the study of adsorption in HSE06 (starting from r2SCAN's structures) gives the (001) face of Cu21Ag19 (P1, #1) (remark: on one of two sides that nearly tie) a HSE06 ΔE_ads(S) of -0.965 eV.
the study of adsorption in HSE06 (starting from r2SCAN's structures) gives the (010) surface of Al5As3S3 (Pmm2) a HSE06 ΔE_ads(S) of 0.00 eV.